First-principles data

At the r2SCAN+rVV10 level, TaCl5 adsorbed on α-cristobalite SiO2(101) with 2.4 OSiMe3 and 2.4 OH per nm² (coverage 0.61 per nm², intact) (remark: not checked against measurements; distant slab atoms move, so it may depend on the cell's size; one of several forms of this termination) shows an electronic adsorption energy ΔE_ads, exothermic negative of -0.90 eV.

At the vdW-DF2 level, CH4 adsorbed on Ru(0001), with a quarter layer of O in hcp hollows (2×2) (coverage 0.99 per nm², intact) (remark: not checked against measurements) shows an electronic adsorption energy ΔE_ads, exothermic negative of -0.19 eV.

At the r2SCAN+rVV10 level, HNEtMe adsorbed on bare cubic TaN(100), distorted (coverage 0.65 per nm², intact) (remark: this method missed its lab check; the thin slab distorts; the surface is metastable, as it has a lower form) shows an electronic adsorption energy ΔE_ads, exothermic negative of -1.60 eV.

At the RPBE//rev-vdW-DF2 level, Ru(EtCp)2 adsorbed on Al-terminated RuAl(100) precovered with 1.2 (EtCp) per nm² (1.61 nm² cell) (remark: the same calculation in rev-vdW-DF2 missed its lab check on clean surfaces; the search may have missed a lower arrangement of the layer) shows an adsorbate binding energy (negative = attractive) of 0.93 eV and an adsorption energy relative to that on the clean surface (positive = destabilized) of 0.64 eV.